[HSE06] MnWO4 [P2/c]: energy of formation = -2.2 eV/atom; vs observed: formation enthalpy = -1305 kJ/mol (monoclinic, 298 K)
[r2SCAN] Ba2NF [R-3m]: calculated least direct gap = 1.20 eV
[r2SCAN+rVV10] 1T-ZrSe2 [P-3m1]: calculated band gap = 0.6 eV; vs observed: band gap = 1.1 eV (1T)
[r2SCAN] CuNb(BO3)2 [R-3]: calculated least direct gap = 0.95 eV
[HSE06] RbNa2CuS2 [I4/mmm]: calculated least direct gap = 3.55 eV
[PBE] BaSO4 [P21/m]: net moment = 0.0 μB/atom
[r2SCAN+U] Cs3NiCl5 [Cmcm]: energy of formation = -1.8 eV/atom
[r2SCAN] Ac2Ge2F [Cmcm]: volume = 26 Å³/atom